Computed values

DFT (PBEsol) predicts that CdMnSSe in Pmm2, #25 (spins antiparallel between neighbouring (010) planes) has a volume of 23.9 Å3/atom.
r2SCAN meta-GGA gives BaSrLaRuO6 in F-43m, #216 (remark: not the ground state) a volume of 15.5 Å3/atom.